DFT results

When TlCu2SnCl8 (P-1) is calculated with r2SCAN+rVV10, the electron effective mass along b is 5.2 mₑ.
We ran r2SCAN on Cd2P3Cl (C2/c) and found that its elastic tensor component C11 is 88.7 GPa, its elastic tensor component C12 is 46.5 GPa, its elastic tensor component C13 is 25.0 GPa, its elastic tensor component C22 is 75.7 GPa, its elastic tensor component C23 is 29.3 GPa and its elastic tensor component C33 is 84.8 GPa.
When Li2Pb3Br8 (C2/m) is calculated with r2SCAN shifted to the HSE06 gap + spin-orbit coupling, the direct absorption edge (α = 1 μm⁻¹) is 3.35 eV, the calculated blueshift of the absorption onset from the bandgap is 0.15 eV, the direct absorption edge (α = 10 μm⁻¹) is 3.73 eV, the direct-transition absorption coefficient α(589 nm) is 0.00 per μm and the ideal solar cell efficiency for a 0.5 μm thick absorber with direct absorption only is 2.0 %.
We ran HSE06 on Mg14CdZnO16 (Pmmm) and found that its calculated band gap in the presence of spin-orbit coupling is 4.10 eV.